DFT results

ZrIn3 in I4/mmm, no. 139
functional: r2SCAN+rVV10
density: 8.20 g/cm³
energy above competing phases: -31 meV/atom
cohesive energy: 3.84 eV/atom
states at Fermi level: 0.32 per eV per atom

CuBe2 in Fd-3m, no. 227
functional: r²SCAN
density: 5.12 g/cm³
energy above competing phases: -33 meV/atom
cohesive energy: 3.98 eV/atom
states at Fermi level: 0.15 per eV per atom